With rVV10, we obtain for Bi2Mo2O9 (P21/c) an a of 11.986 Å, a unit-cell edge length b of 10.928 Å, a c of 16.980 Å and an angle between the a and c axes of 134.69 °.
Calculations on nichromite (NiCr2O4) with optB86b-vdW yield an a of 8.256 Å. In the lab, it shows a = 8.328 Å.
Calculations on NbSe3 (No. 11) with RPBE (remark: it relaxed far from the starting structure) yield a magnetic moment of 0.00 Bohr magnetons per atom.
Calculations on bixbyite La2O3 with MS2 yield an a of 11.310 Å. When it is measured, a = 11.38 Å (bixbyite type).